Computed values

## NbMo₂ in #69
r2SCAN results
unscreened plasma frequency: 7.80 eV
rms Fermi velocity ⟨v_F²⟩^(1/2): 8.59 ×10⁵ m/s
interconnect figure of merit ρλ: 7.25 ×10⁻¹⁶ Ω m²
lowest free-carrier plasma energy: 7.51 eV
largest principal plasma frequency: 8.06 eV
resistivity scaling figure of merit ρλ for the best axis: 6.79 ×10⁻¹⁶ Ω m²